Calculated properties

We ran PBE0 on neutral Cu at an interstitial site (Cu_i) in monoclinic VZrO4 (space group P2/c) (simulation box of 24 atoms) and found that its computed gap between filled and empty levels is 2.275 eV, its net spin moment of the cell is 5 μB and its largest spin moment on one atom is 1.550 μB.

When the (110) facet of orthorhombic Pt3BaAs (space group Cmcm) (10.9 Å thick layer) is calculated with DFT (r2SCAN), the computed band gap is 0.00 eV.

When monoclinic Zn7NbSe8 (space group Cm) (close dopant pair) is calculated with hybrid DFT (HSE06) (remark: doubtful: it includes the strain energy of another functional's geometry), the interaction energy of the pair (negative for attraction) is -1.504 eV.

When Br substituting for Se (site 3 of 4) in W2RuSe4 (space group P-1) (1 in 16) is calculated with MACE-MPA-0+D3(BJ) (machine-learned potential), the substitution energy is 0.05 eV.

When the (100) facet of monoclinic Sn2Ti3N5 (space group C2/m) (5.0 Å thick layer) is calculated with DFT (PBEsol), the work function is 3.81 eV.

We ran DFT (r2SCAN) on the (110) facet of orthorhombic Ni3Y2 (space group Cmce) (8.8 Å thick layer) and found that its surface energy is 1.59 J/m2.

When a neutral Ti-on-Al antisite defect (Ti_Al) (next to 6 Al, 3 Nb and 3 Ti) in trigonal Al2NbTi5C4 (space group P3m1) (simulation box of 48 atoms) is calculated with HISS, the density of states within about 0.4 eV of the Fermi level is 0.268 states/eV per atom.

When monoclinic Nb2PdTeSe5 (space group Cm) is calculated with PET-OMat-S (machine-learned potential) (remark: doubtful: it includes the strain energy of another functional's geometry), the energy of formation is -0.65 eV/atom.